crystal & system & functional & remark & log10(rate on TiN(100) / rate on SiO$_2$) at 150 °C & log10(rate on TiN(100) / rate on SiO$_2$) at 250 °C & log10(rate on TiN(100) / rate on SiO$_2$) at 350 °C \\
\hline
bare TiN(100) versus amorphous SiO$_2$ with 4.1 OH per nm² & initial uptake of bis(ethylbenzene)molybdenum after the inhibitor bis(dimethylamino)dimethylsilane (100 Pa; a layer with a one-molecule gap in each cell wherever it stays), precursor pressure at the surface 10 Pa & transition-state theory on optB88-vdW//r²SCAN+rVV10 (no better than guessing on published processes) & r2SCAN+rVV10 missed its lab check on sticking probabilities; first steps on ideal surfaces, not a film's selectivity; one patch of a glass that a learned potential made; the slab has a lower form; this approach missed its lab check on selectivity; uptake on SiO2 is rough; uptake on TiN(100) is rough & 21.1 & 18.2 & 12.4 \\